Compound & Symmetry & Case & Theory & Remark & Result & experimental value \\
\hline
HfNb$_5$ & C2/m & - & HLE17 & - & N(E) within ~0.2 eV of E$_F$ 1.521 states/eV per atom & - \\
Sn2Sb2Se5 & Cm & - & HSE06 hybrid DFT & - & formation energy -0.29 eV/atom & Sn2Sb2Se5 (phase not stated): formation enthalpy -338.6 kJ/mol (298 K, EMF) \\
Cs$_2$KLuCl$_6$ & Fm$\bar{3}$m & - & r2SCAN meta-GGA & - & mean atomic volume 34.1 A^3/atom & - \\
ZnPd$_5$As & P4/mmm & at the lattice parameters of MgPd$_5$As & HSE06 hybrid DFT & without LO-TO splitting & highest Γ-point phonon frequency 231 cm-1 & - \\
Ta$_2$Se$_3$ & P2$_1$/m & (100)-plane biaxial strain: -1.2% & mBEEF & - & N(E) within ~0.2 eV of E$_F$ 0.385 states/eV per atom & - \\
Sr$_2$ZnO$_3$ & Pnma & - & MACE-MPA-0 (machine-learned potential) & - & incompressibility 82 GPa & - \\
BaPt3 & R-3m & - & r2SCAN meta-GGA & doubtful & N(E) within ~0.2 eV of E$_F$ 0.518 states/eV per atom; mean Fermi speed 6.094 10⁵ m/s & - \\
AgInTe$_2$O$_8$ & C2/m & (001)-plane biaxial strain: +1.5% & DFT (PBEsol) & doubtful: it relaxed to a cell whose proportions differ from the given one's by over 8% & mean atomic volume 16.3 A^3/atom & - \\
Sr$_2$Zn$_3$Al$_4$Si & P$\bar{4}$m2 & - & HSE06 hybrid DFT & - & N(E) within ~0.2 eV of E$_F$ 0.254 states/eV per atom & - \\
Cu$_2$ZnSiO$_4$ & C2/m & - & PET-MAD-S 1.6 (machine-learned potential) & - & incompressibility 161 GPa & - \\
HfTiOS & P6$_3$mc & - & mBEEF & - & N(E) within ~0.2 eV of E$_F$ 0.437 states/eV per atom & - \\
ordered Ta$_{0.5}$Nb$_{0.5}$As$_2$ & Cm & - & r2SCAN meta-GGA & - & mean atomic volume 18.1 A^3/atom & - \\
rock-salt NbC & Fm$\bar{3}$m & - & vdW-DF3-opt1 & - & N(E) within ~0.2 eV of E$_F$ 0.368 states/eV per atom; mean Fermi speed 8.018 10⁵ m/s & - \\
ZrSe$_2$ & R$\bar{3}$m & P = 1 GPa & CHGNet 0.3.0+D3(BJ) (machine-learned potential) & - & mean atomic volume 24.1 A^3/atom & - \\
BaMg$_2$O$_3$ & Immm & P = 12 GPa & r2SCAN meta-GGA & - & lowest q = 0 optical phonon frequency ν$_{opt}$ (minus sign if imaginary) 137.7 cm-1; one-third of the trace of the high-frequency dielectric tensor 3.569; static refractive index n(0) averaged over directions 1.889 & - \\
PtMn & Pm$\bar{3}$m & at the lattice parameters of NiMn & r²SCAN+SOC & - & N(E) within ~0.2 eV of E$_F$ 0.427 states/eV per atom; maximum site-projected spin moment 3.877 Bohr magnetons; magnitude of the largest atomic orbital magnetic moment 0.067 Bohr magnetons & unstrained PtMn (P4/mmm): ordered moment 4.3 μB (for Mn, atomically ordered) \\